Simulation summary

With WC, we obtain for YCoAl5 in P4/mmm a density of states within about 0.4 eV of the Fermi level of 0.314 states/eV per atom.

With DFT-r2SCAN, we obtain for BaNiZnAs2 in I-4m2 a density of states within about 0.2 eV of the Fermi level of 0.596 states/eV per atom.

Calculations on a neutral C interstitial in Si6CGe5 in Pm (24-atom cell, from the pure elements) with N12 (remark: doubtful: it includes the strain energy of another functional's geometry) yield a defect formation energy of 0.60 eV.

With DFT-HSE06, we obtain for the (11-20) surface of Ba2PtSi in R3m (6.5 Å film) (remark: doubtful: it includes the strain energy of another functional's geometry) a surface energy of 0.53 J/m².